| Compound | Case | Method | Remark | In 3d5/2 core-level binding energy (CLBE, from the surface's pre-adsorption vacuum level, aligned to one measured peak) [eV] |
|---|---|---|---|---|
| bare (111) surface of cubic bixbyite In2O3 | surface In atom (bonded to 5 O, and to Cl of the adsorbate; 1.1 Å below the adsorbate-free surface's top heavy atom; one of 3 alike) beside reacted ZrCl4 (split into Cl3Zr (on In and O) and Cl (on In)), surface coverage 0.56 nm⁻² | r2SCAN ΔSCF on r2SCAN+rVV10 geometries | its lab check passed, but had no case like this; its calibration, in a metal, may not carry over; other products may be lower | 449.84 |